Simulation summary

r2SCAN+rVV10//rev-vdW-DF2 gives Ru(tmm)(CO)2 adsorbed on Ru(0001) precovered with 9.8 O per nm² (1.02 nm² cell, tmm: trimethylenemethane) (remark: the same calculation in rev-vdW-DF2 missed its lab check on clean surfaces) a formation energy (against Ru(s), CH4(g), H2O(g) and H2(g)) of 7.47 eV and a change in adsorption energy from the clean surface (positive if weaker) of 1.57 eV. r2SCAN+rVV10//rev-vdW-DF2 predicts that Mo(110) with adsorbed HCO (remark: the same calculation in rev-vdW-DF2 missed its lab check) has a formation energy (against CH4(g), H2O(g) and H2(g)) of 0.25 eV.